NiHfS₂ (P6₃mc) was studied in r2SCAN+rVV10, where its density equals 7.55 g/cm^3, its energy relative to the most stable decomposition products equals 21 meV atom⁻¹ and its crystal binding energy relative to isolated atoms equals 5.77 eV per atom.
Within r2SCAN+rVV10, CuGeI₃ (P6₃22) is found to have a density of 5.63 g/cm^3, an energy relative to the most stable decomposition products of 130 meV atom⁻¹ and a crystal binding energy relative to isolated atoms of 2.64 eV per atom.
ScRu₂Si₂ (I4/mmm) was studied in DFT (PBEsol), where its density equals 6.51 g/cm^3 and its density of states at the Fermi level equals 0.56 per eV per atom.
Within DFT (r2SCAN), Sc₂Ir₅SiB₂ (P4/mbm) is found to have a density of 13.94 g/cm^3, an energy relative to the most stable decomposition products of -24 meV atom⁻¹, a crystal binding energy relative to isolated atoms of 7.00 eV per atom and a density of states at the Fermi level of 0.24 per eV per atom.
Ra₄AuHg₂Tl (R-3m) was studied in DFT (r2SCAN), where its density equals 9.15 g/cm^3, its energy relative to the most stable decomposition products equals 17 meV atom⁻¹, its crystal binding energy relative to isolated atoms equals 2.06 eV per atom and its density of states at the Fermi level equals 0.67 per eV per atom.
Within DFT (PBEsol), Ba₃TlN (P6₃/mmc) is found to have a density of 6.15 g/cm^3 and a density of states at the Fermi level of 0.88 per eV per atom.
cinnabar-type mercury(II) selenide was studied in r2SCAN+rVV10, where its density equals 8.89 g/cm^3, its energy relative to the most stable decomposition products equals -168 meV atom⁻¹ and its crystal binding energy relative to isolated atoms equals 1.98 eV per atom. Measurements on HgSe (F-43m) find a density of 8.245 g/cm³ (298 K) and a cohesive energy of 1.82 eV per atom (298 K).
ScIn₄P₅S₂₀ (C2) (no spin) was studied in r2SCAN+rVV10, where its density equals 3.02 g/cm^3 and its crystal binding energy relative to isolated atoms equals 3.72 eV per atom.
SrMn2Sb2 (P-3m1) was studied in DFT (r2SCAN), where its density equals 5.18 g/cm^3, its energy relative to the most stable decomposition products equals -69 meV atom⁻¹ and its crystal binding energy relative to isolated atoms equals 3.35 eV per atom.
Within DFT (r2SCAN), Na2Sr2PbO5 (C2/m) is found to have a density of 5.64 g/cm^3, an energy relative to the most stable decomposition products of 48 meV atom⁻¹ and a crystal binding energy relative to isolated atoms of 4.32 eV per atom.
Within r2SCAN+rVV10, germanium(IV) oxide (GeO₂) (I-4m2) is found to have a density of 3.48 g/cm^3, an energy relative to the most stable decomposition products of 152 meV atom⁻¹ and a crystal binding energy relative to isolated atoms of 5.00 eV per atom. In the lab, GeO2 (phase not stated) shows a cohesive energy of 5.01 eV per atom (heats of formation). In the lab, GeO2 (α, tetragonal, P42/mnm) shows a density of 6.239 g/cm³ (293 K).
Within DFT (r2SCAN), LuCuSi (P63/mmc) is found to have a density of 8.50 g/cm^3, an energy relative to the most stable decomposition products of -44 meV atom⁻¹, a crystal binding energy relative to isolated atoms of 4.98 eV per atom and a density of states at the Fermi level of 0.34 per eV per atom.
PaPt₂B₂C (I4/mmm) was studied in DFT (r2SCAN), where its density equals 14.19 g/cm^3, its energy relative to the most stable decomposition products equals 61 meV atom⁻¹, its crystal binding energy relative to isolated atoms equals 6.91 eV per atom and its density of states at the Fermi level equals 0.46 per eV per atom.
Within DFT (r2SCAN), TiMo₂ (I4/mmm) is found to have a density of 8.46 g/cm^3, a crystal binding energy relative to isolated atoms of 5.46 eV per atom and a density of states at the Fermi level of 0.71 per eV per atom.
Within DFT (r2SCAN), lutetium lithium fluoride (LiLuF₄) (I4₁/amd) is found to have a density of 5.66 g/cm^3 and a crystal binding energy relative to isolated atoms of 5.55 eV per atom. When LiLuF4 (I41/a) is measured, the density is 6.15 g/cm³.
Within DFT (r2SCAN), YCoC (P42/mmc) is found to have a density of 5.79 g/cm^3 and a density of states at the Fermi level of 0.50 per eV per atom.